Crystal	Symmetry	Case	Method	Workfunction [eV]
Mo2CoS4	C2/m	(100) surface, 11.3 Å film	r2SCAN	3.91